Calculated properties

Task: estimate the r2SCAN+rVV10 result for ordered RbBa0.5Ca0.5Br3 in P2_1/c.
Answer: mass density 3.65 g/cm3 and E_coh per atom 3.73 eV atom⁻¹

Q: What does r2SCAN give for α-NaFeO2-type KCeS2?
A: The mass density is 3.55 g/cm3, the formation energy with respect to competing phases is -147 meV atom⁻¹ and the E_coh per atom is 4.84 eV atom⁻¹.